First-principles data

The (1 0 1) surface plane of orthorhombic HfFeSi (space group #62) was studied in r²SCAN, where its fluorine adsorption energy calculated with the r²SCAN functional equals -2.731 eV.

The (10-10) surface plane of trigonal ScTa2O6 (space group #150) was studied in r²SCAN, where its fluorine adsorption energy calculated with the r²SCAN functional equals -2.982 eV.

Within r²SCAN, the (1 0 0) surface plane of orthorhombic TiIrGe (space group #62) is found to have a fluorine adsorption energy calculated with the r²SCAN functional of -2.388 eV.

Within r²SCAN, monoclinic Hf6C5O (space group #12) is found to have a fluorine adsorption energy calculated with the r²SCAN functional of -2.041 eV.

The (0 1 0) surface plane of orthorhombic Cu3Sn (space group #63) was studied in r²SCAN, where its fluorine adsorption energy calculated with the r²SCAN functional equals -0.206 eV.

The (1 0 3) surface plane of tetragonal CaNi2As2 (space group #139) was studied in r²SCAN, where its fluorine adsorption energy calculated with the r²SCAN functional equals -1.377 eV.

Within r²SCAN, the (11-20) surface plane of rhombohedral Ti3Ni4Ga2 (space group #166) (slab: large) is found to have a fluorine adsorption energy calculated with the r²SCAN functional of -2.01 eV.

Within r²SCAN, hexagonal Zr3Nb2Ge3 (space group #193) (remark: −3.11 eV on another face) is found to have a fluorine adsorption energy calculated with the r²SCAN functional of -2.608 eV.

The (1 1 1) surface plane of cubic TbHoCo4 (space group #216) was studied in r²SCAN, where its fluorine adsorption energy calculated with the r²SCAN functional equals -2.875 eV.

The (1 1 1) surface plane of cubic ZnAl3 (space group #221) was studied in r²SCAN, where its fluorine adsorption energy calculated with the r²SCAN functional equals -1.397 eV.

Within r²SCAN, the (0 0 1) surface plane of tetragonal Ti8MnCu3 (space group #123) is found to have a fluorine adsorption energy calculated with the r²SCAN functional of -2.311 eV.

Within r²SCAN, Zr4CuAl (space group I422) (remark: −3.11 eV on another face) is found to have a fluorine adsorption energy calculated with the r²SCAN functional of -2.863 eV.

Within r²SCAN, the (110) surface of Ta3Al2C (space group P4132) is found to have a fluorine adsorption energy calculated with the r²SCAN functional of -2.601 eV.

Within r²SCAN, the (11-20) surface plane of rhombohedral Mn3Co3Ga2 (space group #160) is found to have a fluorine adsorption energy calculated with the r²SCAN functional of -1.22 eV.

Within r²SCAN, the (1 1 0) surface plane of cubic W3Mo (space group #225) is found to have a fluorine adsorption energy calculated with the r²SCAN functional of -1.273 eV.

The (001) surface of Zr3Sn4Sb2 (space group C2) (slab: large) was studied in r²SCAN, where its fluorine adsorption energy calculated with the r²SCAN functional equals -2.017 eV.